Simulation summary

Q: What does rSCAN give for Hf₂PdPt₅ (I4/mmm, No. 139)?
A: The mean density of states in a window of roughly ±0.4 eV centred on E_F is 0.139 states/eV per atom.

Task: estimate the vdW-DF2 result for F₅N₂P (P1, No. 1).
Answer: B_0 16 GPa